[r2SCAN] tetragonal WRu5Si4 (P4/mmm, No. 123): density of states within about 0.4 eV of the Fermi level = 0.284 states/eV per atom